Simulation summary

Task: estimate the PBE0-D3(BJ) result for the gas-phase reaction Bi(OEt)3 → Bi(OEt)2 + OEt.
Answer: Bi-O distance to the leaving ligand in the reactant 2.058 Å, total Wiberg-Mayer bond order to the leaving ligand 0.72, relaxed force constant of the bond that breaks 264 N/m, Bader charge on the leaving ligand in the reactant -0.61 e and electronic dissociation energy to unrelaxed fragments 299 kJ/mol

Q: What does PBE0-D3(BJ) give for the gas-phase reaction BiH2(OH) → BiH2 + OH?
A: The Bi-O distance to the leaving ligand in the reactant is 2.073 Å, the total Wiberg-Mayer bond order to the leaving ligand is 0.78, the relaxed force constant of the bond that breaks is 271 N/m, the Bader charge on the leaving ligand in the reactant is -0.59 e and the electronic dissociation energy to unrelaxed fragments is 294 kJ/mol.

Task: estimate the PBE0-D3(BJ) result for the gas-phase reaction BiMe2(OtBu) → BiMe2 + OtBu.
Answer: Bi-O distance to the leaving ligand in the reactant 2.089 Å, total Wiberg-Mayer bond order to the leaving ligand 0.72, relaxed force constant of the bond that breaks 244 N/m, Bader charge on the leaving ligand in the reactant -0.61 e and electronic dissociation energy to unrelaxed fragments 268 kJ/mol

Task: estimate the PBE0-D3(BJ) result for the gas-phase reaction Bi(OtBu)3 → Bi(OtBu)2 + OtBu.
Answer: Bi-O distance to the leaving ligand in the reactant 2.075 Å, total Wiberg-Mayer bond order to the leaving ligand 0.69, relaxed force constant of the bond that breaks 238 N/m, Bader charge on the leaving ligand in the reactant -0.61 e and electronic dissociation energy to unrelaxed fragments 295 kJ/mol